First-principles data

Crystal & Symmetry & Case & Theory & Result \\
\hline
Ba6Lu6RhPd24Zn8 & Pm-3m & - & DFT-r2SCAN & formation energy from the elements -0.72 eV atom⁻¹ \\
Cr1 O6 Y2(310) surface & C2/c & on: anion & DFT-r2SCAN & anion-site hydrogen adsorption energy ΔE$_{ads}$ -1.59 eV \\
RbInO2 & Pna21 & - & DFT-r2SCAN & modulus of rigidity (G) 18 GPa; elastic modulus (E) 48 GPa \\
Mg5 Pd1 Rh2 & Immm & - & DFT (LDA) & modulus of rigidity (G) 48 GPa; elastic modulus (E) 124 GPa \\
bismuth arsenide & Pnma & - & r²SCAN+rVV10 & volume 28.4 Å^3/atom \\
Mn5 O12 Pb2 & P$\bar{1}$ & - & r²SCAN+U+rVV10 & modulus of rigidity (G) 37 GPa; elastic modulus (E) 94 GPa \\
Ge1 S8 Sc2 Zr2 & P2$_{1}$/c & - & DFT-r2SCAN & magnetic moment 0.00 μB/atom \\
Al2 Fe1 Si1 & P6$_{3}$/mmc & - & DFT-HSE06 & calculated E$_{gap}$ 0.00 eV \\
Ag1 In1 Te3 Zn1 & Cm & - & r²SCAN+rVV10 & bulk modulus 47 GPa \\
Hf1 N2 V1 & I4$_{1}$/amd & - & DFT-r2SCAN & formation energy from the elements -1.65 eV atom⁻¹ \\
CdNiSi2O6 & C2/c & - & r²SCAN+U & modulus of rigidity (G) 54 GPa; elastic modulus (E) 140 GPa \\
La1 Mg1 Na1 O6 Te1(110) surface & Pc & - & DFT-r2SCAN & surface energy 1.31 J/m^2 \\
Mn1 Ni37 O38 & R$\bar{3}$ & $\mathrm{V_{Ni}}$ (q = 0) & r²SCAN+U & change in total supercell magnetisation on introducing a vacancy 0.00 μ_B \\
K2 Ni1 Te2 & Immm & - & r²SCAN+rVV10 & density 4.27 g/cm³; energy relative to the most stable decomposition products 36 meV per atom; crystal binding energy relative to isolated atoms 3.14 eV atom⁻¹ \\
Bi5 Cu5 O10 Pb4 Se5 Sr1 & P4/n & - & DFT-r2SCAN & formation energy from the elements -0.99 eV atom⁻¹ \\
titanite-type CaSi$_{2}$O$_{5}$ & C2/c & - & DFT-HSE06 & calculated smallest valence-to-conduction band separation at the same k-point 7.19 eV \\